With ωB97X-D3(BJ), we obtain for gaseous TaCl5(py)⁻ (doublet, anion of: pentachloro(pyridine)tantalum) a Hirshfeld charge q(Ta) of 0.40 e, a least positive Hirshfeld partial charge among the chlorine atoms of -0.33 e, a most positive Hirshfeld charge on a single Cl atom of -0.26 e, a Hirshfeld charge on the pyridine ligand of 0.07 e, a Hirshfeld spin on Ta of 0.75 and a lowest Hirshfeld spin population on a single Cl atom of 0.00.

Calculations on gaseous Ta(NtBu)F2 (name: (tert-butylimido)difluorotantalum) with ωB97X-D3(BJ) yield a Hirshfeld charge q(Ta) of 0.75 e, a Hirshfeld charge of the tert-butylimido group of -0.24 e, a q_Hirshfeld per F atom of -0.25 e, a Hirshfeld spin on Ta of 0.99, a spin population on the N-t-Bu fragment from Hirshfeld analysis of -0.01 and a Hirshfeld spin on each F of 0.01.

With ωB97X-D3(BJ), we obtain for gaseous TaO(OMe) (name: methoxooxotantalum) a Hirshfeld charge q(Ta) of 0.48 e, a Hirshfeld charge of the lone O atom attached to the central Ta atom of -0.40 e and a Hirshfeld charge of the OMe group of -0.09 e.

With ωB97X-D3(BJ), we obtain for gaseous TaOF⁺ (doublet, cation of: fluorooxotantalum) a Hirshfeld charge q(Ta) of 1.35 e, a Hirshfeld charge q(O) of -0.24 e, a Hirshfeld charge q(F) of -0.11 e, a Hirshfeld spin on Ta of 1.01, a Hirshfeld spin on O of -0.01 and a Hirshfeld spin on F of 0.01.

Calculations on gaseous Ta(NtBu)Cl⁻ (doublet, anion of: (tert-butylimido)chlorotantalum) with ωB97X-D3(BJ) yield a Hirshfeld charge q(Ta) of -0.05 e, a Hirshfeld charge of the tert-butylimido group of -0.55 e, a Hirshfeld charge q(Cl) of -0.40 e, a Hirshfeld spin on Ta of 1.02, a spin population on the N-t-Bu fragment from Hirshfeld analysis of -0.03 and a Hirshfeld spin on Cl of 0.01.

With ωB97X-D3(BJ), we obtain for gaseous TaCl5(SMe2) (name: pentachloro(dimethyl sulfide)tantalum) a Hirshfeld charge q(Ta) of 0.52 e, a least positive Hirshfeld partial charge among the chlorine atoms of -0.18 e, a most positive Hirshfeld charge on a single Cl atom of -0.11 e and a Hirshfeld charge on the dimethyl sulfide ligand of 0.26 e.

With ωB97X-D3(BJ), we obtain for gaseous TaFCl⁺ (triplet, cation of: chlorofluorotantalum) a Hirshfeld charge q(Ta) of 1.07 e, a Hirshfeld charge q(F) of -0.12 e, a Hirshfeld charge q(Cl) of 0.05 e, a Hirshfeld spin on Ta of 1.94, a Hirshfeld spin on F of 0.02 and a Hirshfeld spin on Cl of 0.04.

With ωB97X-D3(BJ), we obtain for gaseous TaI4⁺ (singlet, cation of: tantalum tetraiodide) a Hirshfeld charge q(Ta) of 0.39 e and a q_Hirshfeld per I atom of 0.15 e.

Calculations on gaseous TaF5(CO) (name: carbonylpentafluorotantalum) with ωB97X-D3(BJ) yield a Hirshfeld charge q(Ta) of 0.90 e, a least positive Hirshfeld partial charge among the fluorine atoms of -0.23 e, a most positive Hirshfeld charge on a single F atom of -0.18 e and a Hirshfeld charge on the CO ligand of 0.20 e.

With ωB97X-D3(BJ), we obtain for gaseous TaH4 (name: tantalum tetrahydride) a Hirshfeld charge q(Ta) of 0.59 e, a q_Hirshfeld per H atom of -0.15 e, a Hirshfeld spin on Ta of 0.94 and a Hirshfeld spin on each H of 0.02.

With ωB97X-D3(BJ), we obtain for gaseous Ta(SiCl3)Cl4⁺ (doublet, rearranged, cation of: tetrachloro(trichlorosilyl)tantalum) a Hirshfeld charge q(Ta) of 0.53 e and a Hirshfeld spin on Ta of 0.75.

With ωB97X-D3(BJ), we obtain for gaseous TaCl3(OMe)⁻ (singlet, anion of: trichloro(methoxo)tantalum) a Hirshfeld charge q(Ta) of 0.19 e, a q_Hirshfeld per Cl atom of -0.31 e and a Hirshfeld charge of the OMe group of -0.24 e.

Calculations on gaseous Ta(NH2) (name: amidotantalum) with ωB97X-D3(BJ) yield a Hirshfeld charge q(Ta) of 0.12 e, a Hirshfeld partial charge on the amido ligand of -0.12 e, a Hirshfeld spin on Ta of 1.94 and a Hirshfeld spin population on the NH2 ligand of 0.06.

With ωB97X-D3(BJ), we obtain for gaseous TaBr4⁻ (triplet, anion of: tantalum tetrabromide) a Hirshfeld charge q(Ta) of 0.24 e, a q_Hirshfeld per Br atom of -0.31 e, a Hirshfeld spin on Ta of 1.57 and a Hirshfeld spin on each Br of 0.11.

Calculations on gaseous TaCl5(thf)⁻ (doublet, anion of: pentachloro(tetrahydrofuran)tantalum) with ωB97X-D3(BJ) yield a Hirshfeld charge q(Ta) of 0.40 e, a least positive Hirshfeld partial charge among the chlorine atoms of -0.30 e, a most positive Hirshfeld charge on a single Cl atom of -0.29 e, a Hirshfeld charge on the tetrahydrofuran ligand of 0.11 e, a Hirshfeld spin on Ta of 0.76 and a lowest Hirshfeld spin population on a single Cl atom of 0.02.

Calculations on gaseous TaH2F2⁻ (singlet, anion of: difluorodihydridotantalum) with ωB97X-D3(BJ) (remark: a ground state's spin is unsure) yield a Hirshfeld charge q(Ta) of 0.04 e, a q_Hirshfeld per H atom of -0.21 e and a q_Hirshfeld per F atom of -0.30 e.

With ωB97X-D3(BJ), we obtain for gaseous TaF3(NH2) (name: amidotrifluorotantalum) a Hirshfeld charge q(Ta) of 0.82 e, a q_Hirshfeld per F atom of -0.25 e, a Hirshfeld partial charge on the amido ligand of -0.09 e, a Hirshfeld spin on Ta of 0.85, a Hirshfeld spin on each F of 0.03 and a Hirshfeld spin population on the NH2 ligand of 0.05.

Calculations on gaseous Ta(OH)⁻ (quartet, anion of: hydroxotantalum) with ωB97X-D3(BJ) yield a Hirshfeld charge q(Ta) of -0.70 e, a Hirshfeld partial charge of the OH fragment of -0.30 e, a Hirshfeld spin on Ta of 2.96 and a Hirshfeld spin population of the OH ligand of 0.04.

With ωB97X-D3(BJ), we obtain for gaseous Ta(OMe)5 (name: pentamethoxotantalum) a Hirshfeld charge q(Ta) of 0.87 e, a lowest Hirshfeld group charge among the methoxy ligands of -0.18 e and a maximum Hirshfeld charge among the OMe ligands of -0.16 e.

Calculations on gaseous Ta(NtBu) (name: (tert-butylimido)tantalum) with ωB97X-D3(BJ) yield a Hirshfeld charge q(Ta) of 0.22 e, a Hirshfeld charge of the tert-butylimido group of -0.23 e, a Hirshfeld spin on Ta of 1.04 and a spin population on the N-t-Bu fragment from Hirshfeld analysis of -0.04.

Calculations on gaseous TaF5(NHMe2)⁻ (doublet, anion of: (dimethylamine)pentafluorotantalum) with ωB97X-D3(BJ) yield a Hirshfeld charge q(Ta) of 0.54 e, a least positive Hirshfeld partial charge among the fluorine atoms of -0.36 e, a most positive Hirshfeld charge on a single F atom of -0.29 e, a Hirshfeld charge on the dimethylamine ligand of 0.12 e, a Hirshfeld spin on Ta of 0.79 and a lowest Hirshfeld spin population on a single F atom of 0.00.

Calculations on gaseous TaF4(OiPr)⁺ (doublet, cation of: tetrafluoro(isopropoxo)tantalum) with ωB97X-D3(BJ) yield a Hirshfeld charge q(Ta) of 1.13 e, a least positive Hirshfeld partial charge among the fluorine atoms of -0.16 e, a most positive Hirshfeld charge on a single F atom of -0.15 e, a Hirshfeld partial charge of the isopropoxo ligand of 0.47 e, a Hirshfeld spin on Ta of 0.02 and a lowest Hirshfeld spin population on a single F atom of 0.00.

With ωB97X-D3(BJ), we obtain for gaseous TaS2⁻ (singlet, anion of: tantalum disulfide) a Hirshfeld charge q(Ta) of 0.03 e and a q_Hirshfeld per S atom of -0.52 e.

Calculations on gaseous TaCl4I⁺ (doublet, cation of: tetrachloroiodotantalum) with ωB97X-D3(BJ) yield a Hirshfeld charge q(Ta) of 0.61 e, a least positive Hirshfeld partial charge among the chlorine atoms of -0.03 e, a most positive Hirshfeld charge on a single Cl atom of 0.04 e, a Hirshfeld charge q(I) of 0.36 e, a Hirshfeld spin on Ta of 0.01 and a lowest Hirshfeld spin population on a single Cl atom of 0.00.

Calculations on gaseous TaO2I⁺ (doublet, cation of: iododioxotantalum) with ωB97X-D3(BJ) yield a Hirshfeld charge q(Ta) of 1.09 e, a least positive Hirshfeld partial charge among the oxygen atoms of -0.31 e, a most positive Hirshfeld charge on a single O atom of -0.30 e, a Hirshfeld charge q(I) of 0.51 e, a Hirshfeld spin on Ta of -0.03 and a lowest Hirshfeld spin population on a single O atom of 0.00.

Calculations on gaseous TaF3(OH)⁺ (singlet, cation of: trifluoro(hydroxo)tantalum) with ωB97X-D3(BJ) yield a Hirshfeld charge q(Ta) of 1.31 e, a q_Hirshfeld per F atom of -0.12 e and a Hirshfeld partial charge of the OH fragment of 0.05 e.

Calculations on gaseous TaF4(OiPr) (name: tetrafluoro(isopropoxo)tantalum) with ωB97X-D3(BJ) yield a Hirshfeld charge q(Ta) of 0.96 e, a least positive Hirshfeld partial charge among the fluorine atoms of -0.25 e, a most positive Hirshfeld charge on a single F atom of -0.23 e and a Hirshfeld partial charge of the isopropoxo ligand of 0.01 e.

Calculations on gaseous Ta(NtBu)(NEt2)⁺ (doublet, rearranged, cation of: (tert-butylimido)(diethylamido)tantalum) with ωB97X-D3(BJ) yield a Hirshfeld charge q(Ta) of 0.77 e and a Hirshfeld spin on Ta of 0.98.

With ωB97X-D3(BJ), we obtain for gaseous TaS⁺ (triplet, cation of: tantalum monosulfide) (remark: a ground state's spin is unsure) a Hirshfeld charge q(Ta) of 1.00 e, a Hirshfeld charge q(S) of 0.00 e, a Hirshfeld spin on Ta of 2.09 and a Hirshfeld spin on S of -0.09.

Calculations on gaseous TaH3 (name: tantalum trihydride) with ωB97X-D3(BJ) yield a Hirshfeld charge q(Ta) of 0.48 e, a q_Hirshfeld per H atom of -0.16 e, a Hirshfeld spin on Ta of 1.95, a lowest Hirshfeld spin population on a single H atom of 0.00 and a maximum Hirshfeld net spin (α − β) at any one hydrogen centre of 0.02.

With ωB97X-D3(BJ), we obtain for gaseous TaCl3(NMe2)⁺ (singlet, cation of: trichloro(dimethylamido)tantalum) a Hirshfeld charge q(Ta) of 0.75 e, a least positive Hirshfeld partial charge among the chlorine atoms of -0.02 e, a most positive Hirshfeld charge on a single Cl atom of 0.02 e and a dimethylamido ligand charge (Hirshfeld) of 0.26 e.

Calculations on gaseous Ta(NEt)F3⁺ (doublet, cation of: (ethylimido)trifluorotantalum) with ωB97X-D3(BJ) yield a Hirshfeld charge q(Ta) of 1.19 e, a Hirshfeld charge on the ethylimido ligand of 0.23 e, a q_Hirshfeld per F atom of -0.14 e, a Hirshfeld spin on Ta of 0.12, a Hirshfeld spin population on the ethylimido ligand of 0.84 and a Hirshfeld spin on each F of 0.02.